DFT results

transition-state theory on rev-vdW-DF2//r2SCAN+rVV10 run on amorphous Si3N4 with 4.3 NH2 and 4.3 NH per nm², reaction N-H* + Mo(NtBu)2(NMe2)2 → N-Mo(NtBu)2(NMe2)* + HNMe2 (Mo(NtBu)2(NMe2)2 = bis(tert-butylimido)bis(dimethylamido)molybdenum) at a full inhibitor layer of acetylacetone (enol) (bound by Hacac + NH2* → C5H7O2* + NH3; 3.4 per nm²), 1.16 nm² cell, gas at 10 Pa (remark: not checked against measurements; crowded by its periodic images; from a constrained structure, not a true saddle; its edge-sharing tetrahedra may be unusually reactive; one patch of a glass that a learned potential made; the final products' energy is unknown; the slab has a lower form; with estimated vibrations) finished: base-10 logarithm of the per-site net rate in s⁻¹ at 150 °C, assuming no competing reactions = -86.6, base-10 logarithm of the per-site net rate in s⁻¹ at 250 °C, assuming no competing reactions = -71.0, base-10 logarithm of the per-site net rate in s⁻¹ at 350 °C, assuming no competing reactions = -60.4
transition-state theory on rev-vdW-DF2//r2SCAN+rVV10 run on amorphous HfO₂ surface bearing 6.7 OH groups per nm², reaction O-H* + HfCp2Me2 → O-Hf(C5H5)2Me* + CH4 (HfCp2Me2 = bis(cyclopentadienyl)dimethylhafnium) at a full inhibitor layer of trimethoxy(propyl)silane (bound by Si(nPr)(OMe)3 + H* → SiC5H13O2* + CH4O; 2.5 per nm²), less one molecule per cell,, lateral cell area 1.19 nm², under 10 Pa of gas (remark: not checked against measurements; one patch of a glass that a learned potential made; with estimated vibrations) finished: base-10 logarithm of the per-site net rate in s⁻¹ at 150 °C, assuming no competing reactions = -9.4, base-10 logarithm of the per-site net rate in s⁻¹ at 250 °C, assuming no competing reactions = -8.1, base-10 logarithm of the per-site net rate in s⁻¹ at 350 °C, assuming no competing reactions = -7.2
transition-state theory on ωB97M-V//r2SCAN+rVV10 run on methylated a-SiO₂ representing SiOCH, with surface densities of 2.8 nm⁻² for Si-CH₃ and 1.4 nm⁻² for OH, reaction O-H* + RuCpEt(CO)2 → O-Ru(C5H5)(CO)2* + C2H6 (RuCpEt(CO)2 = dicarbonyl(cyclopentadienyl)(ethyl)ruthenium) at a full inhibitor layer of acetic acid (bound by AcOH + OH* → C2H3O2* + H2O; 0.7 per nm²), lateral cell area 1.45 nm², under 10 Pa of gas (remark: not checked against measurements; one patch of a glass that a learned potential made; the slab may have a lower form; with estimated vibrations) finished: base-10 logarithm of the per-site net rate in s⁻¹ at 150 °C, assuming no competing reactions = -20.6, base-10 logarithm of the per-site net rate in s⁻¹ at 250 °C, assuming no competing reactions = -16.9, base-10 logarithm of the per-site net rate in s⁻¹ at 350 °C, assuming no competing reactions = -14.4
transition-state theory on rev-vdW-DF2//r2SCAN+rVV10 run on clean p(2×2)-reconstructed Si(100) surface with asymmetric dimers, reaction GeH4 → GeH3* + H*, lateral cell area 1.18 nm², under 10 Pa of gas (remark: this method missed its lab check on sticking probabilities; a lower path may exist) finished: base-10 logarithm of the per-site net rate in s⁻¹ at 150 °C, assuming no competing reactions = 1.9, base-10 logarithm of the per-site net rate in s⁻¹ at 250 °C, assuming no competing reactions = 1.8, base-10 logarithm of the per-site net rate in s⁻¹ at 350 °C, assuming no competing reactions = 1.8, base-10 logarithm of the per-site net rate in s⁻¹ at 450 °C, assuming no competing reactions = 1.8